[DFT-r2SCAN] tetragonal Nb5Pd4P4 (niobium palladium phosphide) in I4/m: superconducting temperature at other mu star (0.10) = 1.1 K, superconducting temperature at other mu star (0.16) = 0.19 K
[PBEsol+SOC] hexagonal Sc8Te (scandium telluride) in P-62m: superconducting temperature at other mu star (0.10) = 0.24 K, superconducting temperature at other mu star (0.16) = 0.00 K
[DFT-r2SCAN] LuAu4 in I4/m: superconducting temperature at other mu star (0.10) = 0.00 K, superconducting temperature at other mu star (0.16) = 0.00 K
[PBEsol+SOC] orthorhombic Ba2PtIrN2 (barium platinum iridium nitride) in Pmmm: superconducting temperature at other mu star (0.10) = 0.00 K, superconducting temperature at other mu star (0.16) = 0.00 K
[DFT-r2SCAN] TaW in Pm-3m: superconducting temperature at other mu star (0.10) = 1.2 K, superconducting temperature at other mu star (0.16) = 0.26 K
[DFT-r2SCAN] Ni3Ti-type ZrPd3: superconducting temperature at other mu star (0.10) = 0.00 K, superconducting temperature at other mu star (0.16) = 0.00 K
[DFT-r2SCAN] cubic Y4PdAl intermetallic in F-43m: superconducting temperature at other mu star (0.10) = 1.7 K, superconducting temperature at other mu star (0.16) = 0.55 K
[DFT-r2SCAN] hexagonal Y3PdAl3Si2 (yttrium palladium aluminum silicide) in P-62m: superconducting temperature at other mu star (0.10) = 1.8 K, superconducting temperature at other mu star (0.16) = 0.41 K